DFT results

r2SCAN gives a sheet of PdS2 a VBM depth below vacuum of 5.71 eV.

LDA gives a (100) slab of rock-salt GeTe (#225) (18.0 Å film) (remark: doubtful: the cells may differ in a second way, such as a distortion that only some of them made, so their differences needn't come from the stated change) a VBM depth below vacuum of 4.52 eV.